Computed values

| Crystal | Space group | Case | Theory | Remark | Result |
|---|---|---|---|---|---|
| GaAs | - | $\mathrm{Si_{As}}$–$\mathrm{V_{As}}$ complex, total magnetic moment 0 μB for q = +2 and 1 μB for q = +1 | hybrid DFT (HSE06) | one charge is never the lowest (negative U); other motions may carry the capture; such barriers missed their lab check, and real ones can be far lower | Marcus electron-capture barrier, q = +2 0.11 eV |
| antipolar Pbca-ZrO$_2$ with 6.25% of the host cations replaced by silicon and 6.25% by titanium | - | unstressed, disorder represented by a single Zr$_{28}$Si$_2$Ti$_2$O$_{64}$ quasirandom cell | DFT (r2SCAN) | not checked against measurements; the monoclinic phase is strongly distorted | energy above the monoclinic phase 85.9 meV per formula unit |
| a-In–Ga–Zn–O with cation ratio In:Ga:Zn = 2:1:3 | - | O atom (bonded to 2 In and 3 Zn; to 1 In and 3 Zn without the defect; 3.71 Å from the defect) at an O vacancy holding one H (charge -1; as H on metal; the missing O was bonded to 1 Ga and 3 Zn; nearest metals Ga at 1.8 Å, Zn at 1.9 Å, Zn at 2.5 Å, Zn at 2.9 Å and Zn at 3.3 Å) | DFT (r2SCAN) | not checked against measurements; a learned potential made the glass; it may ionize in a larger cell; metals trap two of the electrons, and in HSE06 such forms are almost never as stable as charge +1; without the cell's charged background, about 0.2 eV higher per unit of positive charge; with the core hole its sign may differ | O 1s binding energy shift without final-state effects, relative to the O average in the defect-free film -0.30 eV; initial-state O 1s core-level shift (CLS) from the same atom's binding energy in the pristine structure 0.10 eV |
| hydroxylated m-HfO$_2$($\bar{1}$11) surface with terminal OH, bridging OH and H$_2$O coverages of 2.3, 2.3 and 2.3 nm⁻² | - | O atom (bonded to H and C; donating an H bond to O) of intact adsorbed HCOOH, adsorbed at a surface density of 0.76 × 10¹⁴ per cm² | PBEsol ΔSCF on r2SCAN+rVV10 geometries | its lab check passed, but had no case like this; at best metastable, as a reacted form is lower | O 1s binding energy (referenced to the vacuum level of the adsorbate-free surface, calibrated to one measured line) 538.16 eV; O 1s binding energy shift relative to the substrate peak 3.27 eV |
| Mo3Si | Pm-3n | N migration by the interstitial mechanism | r2SCAN+rVV10 + harmonic transition-state theory on rescaled r2SCAN geometries and vibrations | not checked against measurements | log10 diffusivity (m²/s, T = 100 °C) -16.9; log10 diffusivity (m²/s, T = 400 °C) -12.4; log10 diffusivity (m²/s, T = 800 °C) -10.3; effective activation energy of diffusivity, −k$_B$ d(ln D)/d(1/T), at 400 °C 0.75 eV; log10 of the diffusion pre-exponential factor D$_0$ (m²/s) at 400 °C -6.8 |
| one extra W atom in phosphosilicate glass whose P:Si atomic ratio is 1:8 | - | charge state 0, averaged over cells | DFT (r2SCAN) | the glass is a bond-switching model | Q$_{Bader}$(W) at the initial minimum of the migration path 2.44 e; net spin moment at the start of migration 0.0 μ_B; closest-atom distance from W at the starting site for migration 1.70 Å; elastic strain energy of the glass network at the start of migration 15.20 eV |
| W(110) (clean surface) | - | S atom (bonded to 4 W of the surface) of reacted COS (split into CO (on W) and S (on W)), adsorbed at a surface density of 0.88 × 10¹⁴ per cm² | RPBE ΔSCF on r2SCAN+rVV10 geometries | its lab check passed, but had no case like this; other products may be lower | binding energy of the S 2p3/2 photoemission line (zero at the Fermi level, calibrated using one measured line) 161.96 eV |
| low-cristobalite SiO$_2$(101) (single-silanol coverage: 4.9 nm⁻²) | - | band of the twist of SiH2 bonded to Cl and O (one mode per cell) at the reacting site after the step O-SiMe3* + SiH2Cl2 → O-SiH2Cl* + SiMe3Cl (earlier: SiMe3(NMe2) binds at O-H and loses NMe2 as HNMe2), cell covering 1.6 square nanometres | r2SCAN+rVV10 | not checked against measurements; the product may have lower forms | IR intensity per cell with the field normal to the surface 1.4 km/mol |
| CH$_3$C(O)$_2$CHC(O)O(ads) on Rh(100) | - | - | rev-vdW-DF2 | - | total net Bader charge summed over the adsorbate atoms -1.56 e; change in work function due to adsorption of one adsorbate per 1.16 nm² -0.14 eV; highest unscaled harmonic adsorbate frequency ω$_{max}$ 3042 cm^-1 |
| a-In–Ga–Zn–O with cation ratio In:Ga:Zn = 10:1:1 | - | O atom (of a hydroxyl; neighbours Zn at 1.99 Å (which has 5 O), In at 2.25 Å (6 O), In at 2.33 Å (5 O); H at 0.988 Å; 0.99 Å from the defect) at interstitial H (charge +1; as a hydroxyl; nearest metals Zn at 2.5 Å, In at 2.8 Å, In at 2.9 Å, In at 2.9 Å and In at 3.0 Å) | LAK with a full core hole on r2SCAN geometries | such values missed their lab check; a learned potential made the glass | O K-edge XANES onset shift (same atom, with defect minus without) 2.21 eV; O K-edge XAS spectral centroid relative to that of the same atom in the absence of the defect 1.15 eV |
| single V atom on freestanding monolayer 1H-WSe$_2$ with one W and its six coordinating Se atoms removed | - | - | r2SCAN+rVV10 | this method missed its lab check; includes a lasting relaxation of the sheet; the empty opening is metastable | E$_{ads}$ at the most favorable site, referenced to the isolated atom, positive for binding 6.53 eV; energy of the transition state for crossing the sheet, with the free atom as zero -5.54 eV; energy at the most stable site relative to bulk V -1.62 eV; relative energy of the pass-through transition state (zero: V atom in its bulk) -0.63 eV; lowest-energy-site energy with respect to an adatom on the pristine monolayer -4.98 eV; transition-state energy of through-layer migration, adatom on the pristine layer as reference -4.00 eV |
| hydrogen-terminated Si(111) surface | - | reaction GaCH3(g) + H* → GaH(CH3)* (insertion in a surface bond) at a surface Si atom, cell cross-section 1.15 nm² parallel to the surface | r2SCAN+rVV10 | - | ΔE$_{ZPE}$ of the intrinsic activation barrier (adsorbed state → TS) -0.02 eV; ZPE(TS) − ZPE(separated reactants) 0.03 eV; ZPE correction to the adsorption energy of the unreacted adsorbed state 0.05 eV; ZPE contribution to the overall reaction energy, from the separated reactants to the product 0.05 eV |
| reaction Ni(Cp)* → Ni(cyclo[CCHCHCHCH])* + H* on Al-terminated Ni2Al3(10-11) | - | - | rev-vdW-DF2 | this method missed its lab check | E$_a$ from the adsorbed reactant 1.57 eV |
| tetragonal TiSrO$_3$ | No. 140 | $\mathrm{Os_{Ti}}$ center, charge +1, spin 3/2, about C1 symmetry, nucleus: O with 2 Ti at 1.87 to 2.04 Å and 2 Sr at 2.69 to 2.70 Å, 4.3 Å from the atom with the most spin | hybrid DFT (HSE06) | some of the distortion may be the host's own | ¹⁷O A-tensor eigenvalue of smallest magnitude 0.11 MHz; ¹⁷O A-tensor eigenvalue of intermediate magnitude 0.12 MHz; ¹⁷O principal hyperfine coupling constant (largest in magnitude) -1.28 MHz; core contribution to the ¹⁷O Fermi contact term 0.29 MHz |
| CH$_3$CH$_2$OH* → CH$_3$CHOH* + H* on Ru(0001) precovered with 2.0 CH$_2$CHCHCH$_2$/nm² | - | 1.02 nm² of surface per periodic cell | harmonic transition-state theory on optB88-vdW//rev-vdW-DF2 | the same calculation in rev-vdW-DF2 missed its lab check on clean surfaces' barriers | log10 of the forward rate coefficient in s⁻¹ at 200 °C 4.7; log10 of the forward rate coefficient in s⁻¹ at 300 °C 6.0; log10 of the forward rate coefficient in s⁻¹ at 400 °C 7.0; log₁₀(k_−1/s⁻¹), reverse step, per site with θ = 1 for each reacting adsorbate, T = 300 °C 5.3 |
| a-In–Ga–Zn–O with cation ratio In:Ga:Zn = 5:1:6 | - | O atom (neighbours Zn at 2.01 Å (which has 4 O), In at 2.09 Å (4 O), In at 2.24 Å (5 O), In at 2.30 Å (6 O); 2.6 Å from the defect) at an O vacancy holding one H (charge +1; as H on metal; the missing O was bonded to 3 In and 1 Zn; nearest metals Zn at 2.0 Å, In at 2.3 Å, In at 2.4 Å, In at 2.8 Å and In at 2.8 Å) | DFT (r2SCAN) | not checked against measurements; a learned potential made the glass; without the cell's charged background, about 0.2 eV higher per unit of positive charge; with the core hole its sign may differ | O 1s binding energy shift without final-state effects, relative to the O average in the defect-free film 0.65 eV; initial-state O 1s core-level shift (CLS) from the same atom's binding energy in the pristine structure 0.41 eV |
| 4H-SiC | - | $\mathrm{Tc_{Si}}$ center, 4H polytype, charge +1, spin 1, on the quasi-cubic site of Si, about C3v symmetry, nucleus: C with 3 Si at 1.89 to 1.91 Å and 1 Tc at 1.97 Å, 1.97 Å from the atom with the most spin, mean of 3 alike | hybrid DFT (HSE06) | - | A$_{iso}$(¹³C) -12.5 MHz; axial component b of the carbon-13 hyperfine tensor (A∥ = a + 2b) -1.27 MHz; Voronoi spin population of the atom 0.025 electrons; s-orbital spin population in the atom's PAW sphere -0.004 electrons; PAW-sphere p spin population of the atom -0.007 electrons |
| reactant complex of the gas-phase abstraction Ir(cod)Cp + OH → Ir(cyclo[CH2CH2CHCHCH2CHCHCH])Cp + H2O | - | doublet; cod: 1,5-cyclooctadiene | ωB97X-D3(BJ) | - | C–H separation for the bond that undergoes scission in the reaction 1.10 Å; C-H MBO (bond broken on reaction) 0.93; separation of the oxygen and hydrogen atoms between which the reaction forms a bond 2.65 Å; Mayer bond order of the new O–H bond made by the reaction 0.00 |
| ZnO | - | $\mathrm{Pd_{Zn}}$ center, charge -1, spin 1/2, about Cs symmetry, nucleus: Zn with 4 O at 1.95 to 1.98 Å, 2.96 Å from the atom with the most spin, mean of 2 alike | hybrid DFT (HSE06) | the isotropic part lacks core polarization | isotropic hyperfine coupling constant of ⁶⁷Zn -6.07 MHz; ⁶⁷Zn anisotropic hyperfine constant b (A∥ = a + 2b) -0.59 MHz |
| tetragonal HfO$_2$:Mg,Nb (P42/nmc, 3.12% Mg and 6.25% Nb relative to all cations) | - | unstressed, disorder represented by a single Hf$_{29}$Nb$_2$MgO$_{64}$ quasirandom cell | r2SCAN+rVV10 | - | effective CN of Nb 4.4; average bond length of Nb 1.926 Å; effective CN of Hf 6.6; average bond length of Hf 2.133 Å; effective CN of Mg 5.6; average bond length of Mg 2.104 Å |
| hydroxylated bixbyite In$_2$O$_3$(111) surface with 3.4 bridging OH groups per nm² | - | O atom (in C2H5O; bonded to C, and to 2 In of the surface) of the adsorbed product of the step OH* + EtOH → OEt* + H2O, adsorbed at a surface density of 0.56 × 10¹⁴ per cm² | PBEsol ΔSCF on r2SCAN+rVV10 geometries | the product may have lower forms | O 1s binding energy (referenced to the vacuum level of the adsorbate-free surface, calibrated to one measured line) 535.09 eV; O 1s binding energy shift relative to the substrate peak 1.03 eV |
| amorphous In-Ga oxide (In:Ga = 1:2) | - | O atom (bonded to 3 Ga; 2.69 Å from the defect) at an O vacancy holding two H (charge +2; as one H on metal and a hydroxyl; the missing O was bonded to 2 Ga; nearest metals Ga at 1.8 Å, Ga at 2.0 Å, Ga at 2.7 Å, In at 3.3 Å and In at 3.5 Å) | DFT (r2SCAN) | not checked against measurements; a learned potential made the glass; without the cell's charged background, about 0.2 eV higher per unit of positive charge; with the core hole its sign may differ | O 1s binding energy shift without final-state effects, relative to the O average in the defect-free film 0.47 eV; initial-state O 1s core-level shift (CLS) from the same atom's binding energy in the pristine structure 0.32 eV |
| a bilayer of MoSSe (Se-Mo-S from the bottom) on MoSSe (S-Mo-Se from the bottom) in AbA BcB stacking | - | at +4% biaxial strain, sites lettered from the bottom, anions in capitals | r2SCAN+rVV10 | not checked against measurements | VBM at Γ relative to the vacuum level above -5.833 eV; layer-projected weight of the valence band maximum (VBM) on layer 1 from the bottom 42 %; layer-projected weight of the valence band maximum (VBM) on layer 2 from the bottom 58 %; conduction band minimum at K relative to the top vacuum level -5.197 eV; projected weight of the lowest-energy conduction band state on layer 1 from the bottom 100 %; projected weight of the lowest-energy conduction band state on layer 2 from the bottom 0.00 % |
| adsorbed AlH(CH$_3$) on RhAl(110) (mixed Al/Rh termination, CH$_3$ precoverage 7.9 nm⁻²) | - | 1.01 nm² of surface per periodic cell | optB88-vdW//rev-vdW-DF2 | the same calculation in rev-vdW-DF2 missed its lab check on clean surfaces; the surface itself rearranges; the layer rearranges into a higher form than its reference, and a lower one may exist; a bond is so stretched that an adsorbate may be little more than its pieces | change in E$_{ads}$ with respect to the pristine surface (positive = less strongly bound) 1.32 eV |
| surface reaction WO$_2$Cl$_2$_ad → WO$_2$Cl_ad + Cl_ad on Si-terminated WSi$_2$(112) (tetragonal phase) in the presence of 18.5 coadsorbed W per nm² | - | 1.24 nm² of surface per periodic cell | RPBE//rev-vdW-DF2 | the surface itself rearranges; an adsorbed state may be short-lived; it may split as it lands; the layer is metastable | E$_a$ from the adsorbed reactant 0.20 eV |
| amorphous Ga-Zn oxide (Ga:Zn = 2:1) | - | O atom (bonded to 2 Ga and 1 Zn; 3.24 Å from the defect) at an O vacancy with one H 2.6 Å away (charge -1; as H on metal; the missing O was bonded to 3 Ga; the metals nearest to the vacant site are Ga at 1.4 Å, Ga at 1.6 Å, Ga at 2.2 Å, Ga at 3.4 Å and Zn at 3.4 Å) | LAK on r2SCAN geometries | such values missed their lab check; a learned potential made the glass; metals trap two of the electrons | ¹⁷O NMR quadrupolar coupling parameter C_Q 5.21 MHz |
| corundum (Al$_2$O$_3$) | - | $\mathrm{Ga_{Al}}$–$\mathrm{La_{Al}}$ complex, charge +1, spin 1/2, about C1 symmetry, nucleus: O with 2 Al at 1.89 to 1.94 Å, 1 Ga at 1.94 Å, 1 O at 2.13 Å and 1 La at 2.22 Å, 2.13 Å from the atom with the most spin | r2SCAN on HSE06 geometries | - | ¹⁷O nuclear quadrupole coupling e²Qq/h -3.89 MHz; Voronoi spin population of the atom 0.304 electrons |
| Al$_2$O$_3$ film on the GaN(0001) substrate | - | O atom (bonded to 4 Ga at 1.97 to 2.19 Å; 0.1 Å from the defect's centre; 1.5 Å into the GaN from the interface at the Ga face (0001) of GaN) at an N vacancy (charge +1; 1.5 Å into the GaN from the interface at the Ga face (0001) of GaN) in a stack | r2SCAN ΔSCF on HSE06 geometries | atoms' shifts narrowly missed their lab check; one small model of the interface; the glass has partly ordered; includes a wider rearrangement of the stack; atoms move off their sites; includes this model's interface dipole | ΔBE(O 1s) vs. the interior mean of defect-free amorphous Al$_2$O$_3$ 0.21 eV |
| bare Al(111) | - | Cl atom (in AlCl2; bonded to Al, and to Al of the surface) of the adsorbed product of the step AlCl3 → AlCl2* + Cl*, coverage 0.91 per nm² | r2SCAN+rVV10 | the product may have lower forms | chlorine–aluminum bond length 2.24 Å; Cl–Al(surf) bond length 2.53 Å; height relative to the topmost heavy atom of the surface before adsorption 2.7 Å |
| O vacancy holding one H in amorphous In-Ti oxide (In:Ti = 5:1) | - | average over sites | HSE06 (relaxed in HSE06) + transition-state theory with r2SCAN prefactors | a learned potential made the glass; not checked against measurements; in r2SCAN it would probably ionise first at some sites | log₁₀ Γ (Γ in s⁻¹), minimum-barrier hop from metal-bonded H to hydroxyl, charge +1, T = 100 °C -0.9; log₁₀ Γ (Γ in s⁻¹), minimum-barrier hop from metal-bonded H to hydroxyl, charge +1, T = 250 °C 3.1; log₁₀ Γ (Γ in s⁻¹), minimum-barrier hop from metal-bonded H to hydroxyl, charge +1, T = 400 °C 5.4 |
| clean GaAs (110) | - | reaction AsH3(g) → AsH2* + H* (dissociative adsorption; AsH2 goes to the Ga atom and H to the Sb atom) at two bonded surface atoms (bare Ga and bare Sb), cell cross-section 1.35 nm² parallel to the surface | r2SCAN+rVV10 | - | formed As-Ga bond length in the final state (FS) 2.43 Å; formed H-Sb bond length in the final state (FS) 1.75 Å |
| A-La$_2$O$_3$ | - | $\mathrm{C_{O}}$ center, net magnetization 0 μB (q = +4), 1 μB (q = +3), metastable geometry for q = +4 | HISS | one charge is never the lowest (negative U); the host also self-traps holes; such values missed their lab check | E$_{em}$ for hole capture at q = +3 (vertical, if radiative) 1.77 eV; Franck-Condon photoionization energy for hole release from charge +4 4.56 eV |